Calculated properties

## monoclinic Cu2ZrSSeTe [C2/m], (001) facet, 14.0 Å film
DFT-PBEsol results
surface energy: 0.43 J/m²

## monoclinic PtPd8As2 [C2/m], (110) facet, 11.5 Å film
DFT-PBEsol results
surface energy: 1.57 J/m²

## In3Al2P5 [C2], (100) surface, 9.0 Å film
MS0 results
remark: doubtful: it includes the strain energy of another functional's geometry
surface energy: 1.60 J/m²

## hexagonal La3CSb [P63/mmc], (10-10) facet, 12.1 Å film
DFT-PBEsol results
surface energy: 0.65 J/m²

## RbLaSe2 [R-3m], (11-20) surface, 4.4 Å film
DFT-HSE06 results
surface energy: 0.43 J/m²

## tetragonal CsRu2As2 [I4/mmm], (101) facet, 3.9 Å film
r2SCAN+D3(BJ)-ATM results
surface energy: 1.22 J/m²

## tetragonal Zr4Al [I4/m], (110) facet, 19.8 Å film
DFT-PBEsol results
surface energy: 2.10 J/m²

## monoclinic La8AuZn2 [C2/m], (010) facet, 7.8 Å film
r2SCAN+D3(BJ) results
surface energy: 1.00 J/m²

## trigonal Al2BPAs2 [P3m1], (11-20) facet, 5.6 Å film
HISS+SOC results
remark: doubtful: it includes the strain energy of another functional's geometry
surface energy: 0.53 J/m²

## BaMgAg2In [I-4m2], (100) surface, 6.8 Å film
DFT-HSE06 results
remark: doubtful: it includes the strain energy of another functional's geometry
surface energy: 0.62 J/m²

## TaCo2Ga [Fm-3m], (110) surface, 4.2 Å film
WC results
remark: doubtful: it includes the strain energy of another functional's geometry
surface energy: 2.47 J/m²

## tetragonal Y4HfN5 [I4/m], (110) facet, 10.7 Å film
DFT (LDA) results
remark: doubtful: it includes the strain energy of another functional's geometry
surface energy: 2.08 J/m²

## orthorhombic Ti4FeNi [Cmmm], (010) facet, 14.3 Å film
DFT-r2SCAN results
remark: doubtful
surface energy: 1.88 J/m²

## monoclinic Fe2Hf3Si4 [C2/m], (010) facet, 5.8 Å film
HSEsol results
remark: doubtful: it includes the strain energy of another functional's geometry
surface energy: 1.77 J/m²

## orthorhombic Hf2N [Pnnm], (010) facet, 10.9 Å film
optB88-vdW results
remark: doubtful: it includes the strain energy of another functional's geometry
surface energy: 2.69 J/m²

## monoclinic Sr2CeIrO6 [P21/c], (010) facet, 8.8 Å film
MACE-MPA-0 (machine-learned potential) results
surface energy: 1.01 J/m²

## KCuTe [P63/mmc], (11-20) surface, 6.6 Å film
PET-OMat-S+D3(BJ) (machine-learned potential) results
surface energy: 0.54 J/m²

## monoclinic Ni3Si4 [C2/m], (001) facet, 13.5 Å film
DFT (LDA) results
remark: doubtful: it includes the strain energy of another functional's geometry
surface energy: 1.83 J/m²

## monoclinic Sr3Si2As4 [C2/c], (001) facet, 6.2 Å film
DFT-HSE06 results
remark: doubtful: it includes the strain energy of another functional's geometry
surface energy: 0.43 J/m²

## monoclinic W4Ni3 [Cm], (010) facet, 6.6 Å film
DFT-r2SCAN results
remark: doubtful: the cell's symmetry or starting geometry may have kept it from a lower structure
surface energy: 2.88 J/m²

## orthorhombic Nb3As2P [Imm2], (010) facet, 10.2 Å film
GAM results
remark: doubtful: it includes the strain energy of another functional's geometry
surface energy: 2.40 J/m²

## KZrF5 [Immm], (001) surface, 13.7 Å film
DFT-PBEsol results
surface energy: 0.15 J/m²

## SrLaNiO4 [I4mm], (100) surface, 5.7 Å film
MACE-MPA-0 (machine-learned potential) results
surface energy: 1.15 J/m²

## Ruddlesden-Popper Ba2ZrO4, (100) facet, 4.2 Å film
rigid-ion Morse (force field) results
surface energy: 1.16 J/m²

## ScIn4N5 [I4/m], (100) surface, 10.9 Å film
DFT-PBEsol results
surface energy: 1.22 J/m²

## hexagonal Mg3Ir2RhGa3 [P-62m], (10-10) facet, 12.6 Å film
DFT-PBEsol results
surface energy: 1.70 J/m²

## triclinic Ta10Nb3 [P-1], (010) facet, 5.4 Å film
r2SCAN+SOC results
remark: doubtful: it includes the strain energy of another functional's geometry
surface energy: 3.00 J/m²

## tetragonal Nb8Au [I4/mmm], (101) facet, 9.5 Å film
DFT-HSE06 results
remark: doubtful: it includes the strain energy of another functional's geometry
surface energy: 2.53 J/m²

## monoclinic Zr2CoGa [P21/m], (010) facet, 11.3 Å film
DFT-PBEsol results
surface energy: 1.96 J/m²

## tetragonal Ba2InO4 [I4/mmm], (001) facet, 6.6 Å film
SG4 results
remark: doubtful: it includes the strain energy of another functional's geometry
surface energy: 0.52 J/m²

## RbHgBr3 [C2/m], (001) surface, 10.2 Å film
SevenNet-0 (machine-learned potential) results
surface energy: 0.06 J/m²

## tetragonal YAu2Al2 [I4/mmm], (100) facet, 8.2 Å film
DFT-PBEsol results
surface energy: 1.43 J/m²